- SnPtGe (space group #216), neutral Ge-on-Sn antisite defect, vs. pure elements, 24 atoms/cell: AM05 (remark: doubtful: it includes the strain energy of another functional's geometry) E_f 0.20 eV